DFT results

a-InGaZnO4 (cooling rate 270 K/ps), Ga atom (bonded to 4 O; 2.91 Å from the defect) at interstitial H (charge +1; as a hydroxyl; nearest metals Ga at 2.4 Å, Ga at 2.6 Å, In at 2.7 Å, In at 2.8 Å and Ga at 2.9 Å); r²SCAN (remark: not checked against measurements; a learned potential made the glass; without the cell's charged background, about 0.2 eV higher per unit of positive charge; with the core hole its sign may differ); initial-state Ga 1s binding energy relative to the average for gallium in the defect-free film 0.68 eV; Ga 1s binding energy shift in the initial-state approximation, relative to the same atom without the defect 0.08 eV